DFT results

r2SCAN on r2SCAN+rVV10 geometries predicts that an unsupported (0001)-oriented slab of 6 cation layers from the P-3m1 hexagonal polymorph of La<sub>2</sub>O<sub>3</sub> (indexed on a 3.9 × 3.9 × 6.1 Å cell, 2×2 supercell, clean, 1 Lu substituting for La per 53 Å² cell in the outermost cation layer) (remark: the same calculation in r2SCAN+rVV10 missed its lab check) has a segregation energy per Lu atom from the film center, negative if favored of 0.396 eV per Lu.